Q: What does HSE06 + spin-orbit coupling give for monoclinic Cu2ZnSiTe2Se2 (space group C2)?
A: The intrinsic carrier density at 600 K is 1.2e+14 cm^-3 and the intrinsic carrier density at 900 K is 1.7e+16 cm^-3.

Task: estimate the HSE06 + spin-orbit coupling result for Ag2CdSnS4 (space group Pm).
Answer: intrinsic carrier density at 300 K 2e+15 cm^-3, intrinsic carrier density at 600 K 4e+17 cm^-3 and intrinsic carrier density at 900 K 3.3e+18 cm^-3

Task: estimate the r2SCAN + spin-orbit coupling result for tetragonal CdZn3Se4 (space group P-4m2).
Answer: intrinsic carrier density at 900 K 2.3e+15 cm^-3

Q: What does r2SCAN + spin-orbit coupling give for tetragonal BeCdSi2As4 (space group I-4)?
A: The intrinsic carrier density at 900 K is 2.3e+16 cm^-3.

Q: What does r2SCAN + spin-orbit coupling give for Mg3Hf2ZrN6 (space group C2/m)?
A: The intrinsic carrier density at 900 K is 1.4e+16 cm^-3.

Q: What does r2SCAN + spin-orbit coupling give for trigonal BaSi2 (remark: The undoped crystal's own electrons and holes change the coefficient by 10 μV/K or more up to 10²¹ per cm³ at 300 K, up to 10²¹ at 600 K and up to 10²¹ at 900 K, and the second set's often at heavier doping and lower temperature too. Those values, of which some even have their sign reversed, hang on the overlap, and on giving electrons and holes the same relaxation time. r2SCAN can close a real gap. HSE06 gives these bands no gap)?
A: The intrinsic carrier density at 300 K is 1.6e+21 cm^-3, the intrinsic carrier density at 600 K is 1.7e+21 cm^-3 and the intrinsic carrier density at 900 K is 1.7e+21 cm^-3.

Task: estimate the HSE06 + spin-orbit coupling result for orthorhombic Rb2TeSe2 (space group Cmc2_1).
Answer: intrinsic carrier density at 900 K 3e+16 cm^-3

Q: What does HSE06 + spin-orbit coupling give for monoclinic Cu2HgSnTe3Se (space group Cm)?
A: The intrinsic carrier density at 300 K is 1.6e+17 cm^-3, the intrinsic carrier density at 600 K is 2.4e+18 cm^-3 and the intrinsic carrier density at 900 K is 8.5e+18 cm^-3.